orthorhombic Ca₂NiRhN₂ (space group #47) | r²SCAN | volume-normalized absorption cross section of a small nanosphere in water (400–700 nm) 31 μm²/μm³ | volume-normalized absorption cross section of a small nanosphere in water (700–1350 nm) 6.5 μm²/μm³